{"formula": "cubic TlTi6Sb", "sg": "No. 200", "xc": "r²SCAN", "bulk modulus [GPa]": 114}
{"formula": "Ti4FeSb2", "sg": "I4/mcm", "xc": "r²SCAN+DMFT at 600 K with a fixed double counting, paramagnetic", "DMFT spectral gap in the paramagnetic state [eV]": 0.0, "m*/m_band (DMFT)": 1.35, "coefficient of the T-linear electronic heat capacity per formula unit in DMFT [mJ/(mol K²)]": 27.7, "largest instantaneous local magnetic moment along one axis from DMFT [μ_B]": 1.81, "DMFT long-time local moment along one axis in the paramagnetic state, maximum over sites [μ_B]": 0.39}
{"formula": "chalcopyrite SnZnAs2", "case": "(116) facet", "xc": "r²SCAN+rVV10", "surface formation energy [J m⁻²]": 0.9}
{"formula": "monoclinic Cd2Mg2TeSe3", "sg": "No. 5", "xc": "r²SCAN+rVV10", "atomic volume [A^3/atom]": 29}
{"formula": "tetragonal InKSe2", "sg": "No. 140", "case": "(110) facet", "xc": "r²SCAN+rVV10", "surface formation energy [J m⁻²]": 0.3}
{"formula": "orthorhombic PtNa2Te2", "sg": "No. 36", "xc": "r²SCAN+rVV10", "ρ_calc [g/cm³]": 6.16, "energy relative to the most stable decomposition products [meV/atom]": 24, "cohesive energy (E_coh) [eV atom⁻¹]": 3.46}
{"formula": "tetragonal Cd3AuSc4", "sg": "No. 123", "xc": "r²SCAN", "atomic volume [A^3/atom]": 21}
{"formula": "rhombohedral InSbTe3", "sg": "No. 160", "xc": "r²SCAN+rVV10", "atomic volume [A^3/atom]": 32}
{"formula": "rhombohedral SnMn2CaO6", "sg": "No. 146", "xc": "derived from the RPA on the spins' coupling (on r²SCAN+U's orbitals)", "E_FM − E_AFM for the lowest antiparallel configuration (RPA) [meV per magnetic atom]": -6}
{"formula": "SrW2O6", "sg": "C2/m", "case": "(11-1) surface", "xc": "r²SCAN", "surface formation energy [J m⁻²]": 0.6}
{"formula": "hexagonal GaV4C3", "sg": "No. 194", "case": "(10-10) facet", "xc": "r²SCAN", "work function φ [eV]": 4.2}
{"formula": "monoclinic Mo3Rb2O10", "sg": "No. 15", "xc": "r²SCAN", "net spin moment [Bohr magnetons per atom]": 0.0}